Calculated properties

- RuO(Me-amd) adsorbed on Ru(10-11), Me-amd: N,N'-dimethylacetamidinate: RPBE//rev-vdW-DF2 (remark: the same calculation in rev-vdW-DF2 missed its lab check) formation energy (against Ru(s), CH4(g), NH3(g), H2O(g) and H2(g)) 5.41 eV